Simulation summary

orthorhombic In₆P₄SbAs (space group C222); r2SCAN+rVV10; directionally averaged hole effective mass (harmonic mean) 0.096 mₑ
monoclinic HfZn₂O₄ (space group C2/m); r2SCAN meta-GGA; directionally averaged hole effective mass (harmonic mean) 1.362 mₑ
NiCl2 (space group P63mc), sheet, 2 layers; MS2; directionally averaged hole effective mass (harmonic mean) 0.834 mₑ; largest local magnetic moment (spin contribution) 1.597 μB
monoclinic H₆InGaN₂F₆ (space group Cm); r2SCAN+D3(BJ) (remark: doubtful); directionally averaged hole effective mass (harmonic mean) 4.301 mₑ
WTe2 (space group P-6m2), sheet, 1 layer; r2SCAN+rVV10 (remark: doubtful); directionally averaged hole effective mass (harmonic mean) 0.390 mₑ
tetragonal Lu₂Ba₃O₆ (space group I4/mmm); r2SCAN meta-GGA; directionally averaged hole effective mass (harmonic mean) 1.551 mₑ
β-CuI (space group P-3m1), 2D slab, 1 monolayer; r2SCAN+D3(BJ); directionally averaged hole effective mass (harmonic mean) 0.577 mₑ
monoclinic MoZnF₆ (space group C2/m); HLE17 (remark: doubtful); directionally averaged hole effective mass (harmonic mean) 8.739 mₑ
orthorhombic SnAgScS₃ (space group Cmcm); DFT (PBEsol); directionally averaged hole effective mass (harmonic mean) 0.681 mₑ; GH 22.74 GPa; E_Hill 58.33 GPa; νH 0.283; speed of sound (longitudinal, polycrystalline) 3.979 km/s
monoclinic Cd₄TeSe₂S (space group Cm); r2SCAN meta-GGA; directionally averaged hole effective mass (harmonic mean) 0.285 mₑ; excess enthalpy over a mechanical mixture of Pmc21 Cd₂SeS and Pmc21 Cd₂TeSe 14.50 meV per atom
LiBaGaP2 (space group C2/m); r2SCAN+D3(BJ); directionally averaged hole effective mass (harmonic mean) 0.357 mₑ
monoclinic ZrHfSSe₃ (space group Cm); DFT-LDA; directionally averaged hole effective mass (harmonic mean) 0.248 mₑ